Calculated properties

amorphous SiO2 of ordinary density, built by bond switching, reaction Si-O + HBr → Si-Br + H-O of one molecule with one Si-O bond, at one 1.6 Å bond picked as typical, with the attacked Si bonded to 4 O, and the leaving O to 2 Si at an angle of 155° to the bond; PBE0-D3(BJ) on r²SCAN+rVV10 geometries (remark: barely checked against measurements; the glass is a bond-switching model; probably about 0.2 eV too low, to judge by coupled cluster on molecules; the attacked bond doesn't fully break); transition-state energy relative to the gas-phase molecule and pristine glass 1.83 eV; barrier to reaction from the molecule's energetically most favourable state beside the bond 1.38 eV